Computed values

LiMnIrH6 (lithium manganese iridium hydride) (F-43m) by r²SCAN → density 6.04 g/cm³, E_compound − E_competing phases -68 meV per atom, E_coh 3.23 eV per atom
CdCrO5As (C2/c) by derived from the RPA on the spins' coupling (on r2SCAN+U's orbitals) → ΔE_RPA = E(FM) − E(lowest antiparallel order) 28 meV per magnetic atom
inverse spinel Fe2NiO4 (Imma), transition: Curie by HSE06 fit to orders → Curie temperature TC in the mean-field approximation (energy-mapping method, HSE06) 882 K, HSE06 Weiss constant from a fit to ordered spin states -859 K, magnon bandwidth W from a fit to HSE06 energies of magnetic configurations 118 meV, Dsw (HSE06 energy mapping) 1204 meV Å²
AlCr4GeC2 (P-6m2) by r²SCAN → average volume per atom 11.3 Å^3/atom